Computed values

- Hg$_2$Cd$_2$S$_3$Se [Amm2], 1/1 superlattice: PBE average distance from Hg to its 4 nearest neighbors 2.627 Å
- HgCdSSe [P222$_1$], 1/1 superlattice: PBE average distance from Hg to its 4 nearest neighbors 2.656 Å